Formula; Space group; Functional; Remark; Result; expt.
Na2VBr4; Cmmm; r2SCAN+U; the magnetic order is undecided; net moment 0.43 μB per atom; -
LiPdMoF6; P42nm; r2SCAN+U; -; volume 12.7 Å³ per atom; -
Ni3(TeO3)2Br2; R-3m; r2SCAN+rVV10; -; calculated least direct gap 1.79 eV; -
LaIr5; P6/mmm; DFT (PBE); -; net moment 0.00 μB per atom; -
Lu2HfO5; Cc; r2SCAN meta-GGA; -; "shear modulus 70 GPa; Young's modulus 185 GPa"; -
Sn2SeBr2; R-3m; HSE06 hybrid DFT; -; calculated least direct gap 1.21 eV; -
Mg(OH)Cl; P63mc; DFT (PBE); -; net moment 0.00 μB per atom; -
Gd3Pt5Se; I4/mmm; r2SCAN meta-GGA; -; "largest atomic moment 7.03 μB; magnetisation 1.37 T; size of the spin polarisation at Fermi level 3 %; lead of parallel spins over the best other order -4 meV per magnetic atom"; -
NaHf2N3; Cmc21; HSE06 hybrid DFT; -; calculated least direct gap 4.12 eV; -
K2HgCdP2; Ibam; r2SCAN+rVV10; -; volume 25.4 Å³ per atom; -
IrSn; P21/m; DFT (PBE); -; net moment 0.00 μB per atom; -
Lu2U3O10; C2/m; r2SCAN meta-GGA; -; "density 10.77 g/cm³; cohesive energy 7.29 eV/atom; states at Fermi level 0.30 per eV per atom"; -
LaCuAu; P63/mmc; r2SCAN meta-GGA; -; net moment 0.00 μB per atom; -
VReO6; Cm; r2SCAN+rVV10; -; energy of formation -1.97 eV per atom; -
RbPbSb; Imm2; r2SCAN+rVV10; -; energy of formation -0.40 eV per atom; -
KAu3Cd2; P6/mmm; r2SCAN meta-GGA; -; energy of formation -0.26 eV per atom; -
RbSnBr3; R3c; DD-RSH-CAM with spin-orbit coupling; -; calculated band gap 3.25 eV; -
AlReCl8; Cmcm; r2SCAN+rVV10; -; energy of formation -1.23 eV per atom; -
L10 Ni2FeGa; -; r2SCAN meta-GGA; -; "largest atomic moment 3.11 μB; magnetisation 1.04 T; size of the spin polarisation at Fermi level 71 %; lead of parallel spins over the best other order 13 meV per magnetic atom"; Ni2FeGa (orthorhombic martensite): saturation moment per atom = 0.792 μB (5 K)
RuBe2; P63/mmc; r2SCAN meta-GGA; -; net moment 0.11 μB per atom; -
K2Te3; Pnma; r2SCAN+rVV10; -; bulk modulus 18 GPa; -
CsAgCl2; P3121; HSE06 hybrid DFT; -; calculated band gap 3.88 eV; CsAgCl2 (Cmcm): optical gap = 4.38 eV (powder, indirect, microcrystals grown with NaCl additive (Na/Ag = 0.5), Tauc plot)
Fe2WO6; I41/amd; DFT (PBE); -; energy of formation -0.44 eV per atom; -
V2O3(OH)2; C2/m; r2SCAN+U+rVV10; the magnetic order is undecided; "largest atomic moment 0.79 μB; magnetisation 0.27 T; lead of parallel spins over the best other order 1 meV per magnetic atom"; -
Li2AuCl3; C222; HSE06 hybrid DFT; -; "calculated least direct gap 3.35 eV; density 3.71 g/cm³; energy above competing phases 31 meV/atom"; -
KYSn; P4/nmm; r2SCAN meta-GGA; -; volume 39.8 Å³ per atom; -
Mn2C; I41/amd; r2SCAN meta-GGA; -; volume 11.6 Å³ per atom; -
Cs2AgTaS4; Fddd; DFT (PBE); -; "density 4.15 g/cm³; energy above competing phases 17 meV/atom; cohesive energy 4.13 eV/atom"; -
NiCu3Sb2; P-4m2; r2SCAN meta-GGA; -; "shear modulus 42 GPa; Young's modulus 112 GPa"; -
Co3Fe8O16; P2; r2SCAN+U; -; net moment 0.19 μB per atom; -
HoCuS2; Pnma; r2SCAN meta-GGA; -; energy of formation -1.61 eV per atom; -
AgCd2GaO4; I-42m; HSE06 hybrid DFT; -; calculated band gap 1.12 eV; -